Computed values

Crystal; Symmetry; Functional; Splitting of the top two valence bands [eV]
cubic K6NbAs3O; #198; r²SCAN+rVV10; 0.00
monoclinic Fr2CeAg2Te4; #12; r²SCAN+rVV10; 0.23
monoclinic C12H10Cl2N6S2Zn; #15; r²SCAN+rVV10; 0.00
tetragonal Li4TeS; #123; r²SCAN; 0.00
rhombohedral V2Fe3Ge2; #160; r²SCAN; 0.00
tetragonal CsLiZnS2; #119; r²SCAN; 0.00
cubic TaMnRhGa; #216; r²SCAN; 0.00
monoclinic Rb2TeBr4F2; #12; r²SCAN+rVV10; 0.42